Simulation summary

RPBE on r2SCAN geometries gives one impact of a neutral 35 eV Ar atom on rearranged form of amorphous Al2O3 with F (incident along the normal, aimed at a point 0.1 Å from the middle of the widest gap between the top atoms, on a line that passes 0.39 Å from Al 1.4 Å below the top and 1.55 Å from O 0.9 Å below the top, slab at 0 K, at the moment of the greatest force on the projectile) (remark: not checked against measurements; one trajectory, not a mean; a learned potential made the glass) a potential energy with respect to the substrate at rest and the projectile at infinite separation of 19.30 eV.
r²SCAN predicts that one impact of a neutral 50 eV Ar atom on amorphous SiO2 (1.4 free OH nm⁻²) (incidence at 75° to the normal, projectile path 1.09 Å from O 0.7 Å under the surface top and 0.87 Å from Si 1.7 Å under the surface top, 0 K slab, when the force on the projectile is greatest) (remark: not checked against measurements; one trajectory, not a mean; a learned potential made the glass) has a potential energy with respect to the substrate at rest and the projectile at infinite separation of 19.00 eV.